Within r²SCAN, Tl2MnGeTe4 in I-42m is found to have a highest magnetic moment on any atom of 4.39 μ_B, a spontaneous magnetization of 0.00 T and a lowest energy among non-FM spin configurations, referenced to FM of -17 meV per magnetic atom.